First-principles data

compound, symmetry, system, method, remark, result
rhombohedral radium indium hydride (RaIn2H6), R3m, -, r²SCAN+SOC, -, mean electron mass 0.56 m_e
tetragonal Ga4BAs5, I-4m2, uniaxial [100] strain of -2%, GFN1-xTB (tight binding), without LO-TO splitting, top optical phonon 516 cm-1
monoclinic Cu2CdSnSSe3, Cm, uniaxial [010] strain of +3%, HSE06, -, volume 24.2 Å³/atom
trigonal titanium niobium aluminum carbide (TiNbAlC), P-3m1, -, PET-MAD-S 1.6 (machine-learned potential), -, volume 14.2 Å³/atom
hexagonal scandium niobium boride (ScNb2B6), P6/mmm, -, r²SCAN, -, energy of formation -0.90 eV/atom
tetragonal YPt3Ga4 intermetallic, P4/mmm, -, HSE06, -, calculated band gap 0.00 eV
TaNi5, P-62m, -, r²SCAN, -, density of states within about 0.2 eV of the Fermi level 0.756 states/eV per atom
ScGa2N3, Imm2, -, LDA, doubtful: it includes the strain energy of another functional's geometry, energy of formation -1.05 eV/atom
tetragonal Ba2PoTe, P4/mmm, -, RPA@r²SCAN, -, energy of mixing from BaPo and BaTe in the Fm-3m structure 3.083 meV/atom
NiAg, R-3m, -, PET-OMat-S (machine-learned potential), -, energy of formation 0.21 eV/atom
tetragonal CaSc2Pd3 intermetallic, P4/mmm, -, r²SCAN+rVV10, -, volume 18.9 Å³/atom
monoclinic mercury tin zinc telluride (HgSn2ZnTe4), C2/m, -, HSE06, -, calculated band gap 0.00 eV